Formula	Symmetry	Theory	Product of density and phonon-limited resistivity at 300 K [μΩ cm g/cm³]
Y5TeS5	C2/m	derived from the Boltzmann equation for a metal (on r2SCAN's electron-phonon coupling, with PBEsol's spin-orbit correction)	173.8